Simulation summary

Si on the Sc sublattice at the Σ5 (310)[001] symmetric tilt GB of Cu3Au-type Al3Sc, solute coverage of one atom per 1.06 nm² | DFT-PBEsol (remark: not checked against measurements) | E_seg at the most stable segregation site, relative to a substitutional site in bulk Al3Sc (negative if bound): -1.33 eV